Co7 Ir3 [Amm2]; DFT-r2SCAN; energy of the cheapest swap of two unlike atoms -0.13 eV
BaTbAgTe3 [Cmcm]; DFT-r2SCAN (remark: another defect is cheaper); energy of the cheapest swap of two unlike atoms 1.88 eV
Ag2 Ge1 S4 Zn1 [Pmn21]; r2SCAN+rVV10; energy of the cheapest swap of two unlike atoms 0.43 eV
Cu3 Ti1 [Pmmn]; DFT-r2SCAN; energy of the cheapest swap of two unlike atoms 1.15 eV
Al2 As2 Mg1 [R-3m]; DFT-r2SCAN; energy of the cheapest swap of two unlike atoms 1.58 eV
Ag2 Cu1 S4 Sb1 [I-4], elements: metals; DFT-HSE06; energy of the cheapest swap of two unlike atoms 0.15 eV
O5 Y2 Zr1 [Pnma]; DFT-r2SCAN; energy of the cheapest swap of two unlike atoms 1.20 eV
Hf1 N4 Ti2 [Cmcm]; DFT-r2SCAN; energy of the cheapest swap of two unlike atoms 0.86 eV